We ran r2SCAN meta-GGA on the (10-10) surface plane of rubidium hexafluorohafnate (Rb2HfF6) (No. 164) (terminated by Rb over F) and found that its vertical relaxation of surface rubidium (negative towards the centre of the slab) is -0.24 angstrom. We ran HSE06 hybrid DFT on the point defect H_i in InSbS (No. 12) and found that its ε(-/+) − E_v is 0.93 eV and its E_c − ε(-/+) is 0.48 eV. We ran r2SCAN meta-GGA on the (100) surface of YAg (Pm-3m) (ending in half a plane of Ag over Y) and found that its surface energy γ is 1.27 J m-2. We ran r2SCAN with HSE06 band edges on Mg on Al's site in Ba3Al4O9 (P-1) (site 2i at 0.41 0.18 0.81, in the growth that favours it most) (remark: further charges may be stable) and found that its defect formation energy E^f for a mid-gap Fermi level is 0.21 eV. When the (0 1 0) Ba2GeS4 surface (No. 62) (terminated by S over Ba2GeS2) is calculated with r2SCAN+rVV10, the vertical relaxation of surface sulfur (negative towards the centre of the slab) is -0.11 angstrom. We ran HSE06 hybrid DFT on F_i–F_i in 4H-silicon carbide (remark: the host may rearrange around F_i–F_i(+2)) and found that its binding energy for (F_i–F_i)^{••} from F_i^{•} + F_i^{•} (positive if bound) is 1.38 eV. We ran r2SCAN with HSE06 band edges on the point defect Ta_i in ferroelectric lithium tantalate (remark: further charges may be stable) and found that its unpaired electron count at charge +5 is 0.00, its unpaired electron count at charge +4 is 1, its unpaired electron count at charge +3 is 0.00 and its unpaired electron count at charge +1 is 0.00. When the (2 1 0) Sr3LaP3 surface (No. 198) (terminated by SrLa over P, from the bulk band edges) is calculated with r2SCAN+rVV10, the E_vac − E_VBM is 3.25 eV. When the (1 0 1) C20H28N8Na2NiO6 surface (No. 2) (terminated by 2 H over C2NH2 (out of C4ONH5), NH2, C, H, C, NH2, C2OH3 (out of C4ONH5), C2N, C2OH and O, from the bulk band edges) is calculated with r2SCAN+rVV10, the E_vac − E_VBM is 4.73 eV. When B on Ga's site next to interstitial N in wurtzite GaN (P63mc) is calculated with HSE06 hybrid DFT, the ε(-/0) − E_v is 2.48 eV and the E_c − ε(-/0) is 0.71 eV. When the point defect H_i in 2H-tin disulfide (No. 164) (in the growth limit that most favours this defect) is calculated with r2SCAN+rVV10 with HSE06 band edges (remark: further charges may be stable), the defect formation energy E^f for a mid-gap Fermi level is 0.70 eV. When ordered HgTe0.5S0.5 (No. 115) is calculated with r2SCAN+rVV10, the DOS at the Fermi level (SOC included) is 0.00 per eV per atom. When the point defect Sc_i in scandium oxychloride (ScOCl) (No. 59) is calculated with r2SCAN+rVV10 with HSE06 band edges (remark: further charges may be stable), the unpaired electron count at charge +3 is 0.00, the unpaired electron count at charge +2 is 1 and the unpaired electron count at charge +1 is 2. We ran DD-RSH-CAM on the point defect Ni_i in YAl3N4 (No. 8) (remark: further charges may be stable) and found that its ε(+/2+) − E_v is 2.35 eV, its E_c − ε(+/2+) is 1.95 eV, its ε(0/+) − E_v is 3.55 eV and its E_c − ε(0/+) is 0.75 eV. When the point defect H_i in BiRuSe (No. 14) is calculated with DD-RSH-CAM, the ε(0/+) − E_v is 0.83 eV and the E_c − ε(0/+) is 0.00 eV. When the (1 0 2) chalcopyrite zinc silicon nitride surface (terminated by N over Zn2Si2N2) is calculated with r2SCAN meta-GGA, the filled surface-state position with respect to the VB maximum is 1.11 eV, the unoccupied surface-state depth (E_c − E_ss) is 0.59 eV and the mean of the two principal surface stresses (tension positive) is -1.0 N/m.